First-principles data

We ran r²SCAN+rVV10 with HSE06 band edges on Fe3C (010) [Pnma] on a GeO2 (101) [P4_2/mnm] substrate (remark: this method failed a lab check: a barrier's change between two metals on one substrate) and found that its electron barrier is 0.479 eV and its hole barrier is 3.27 eV.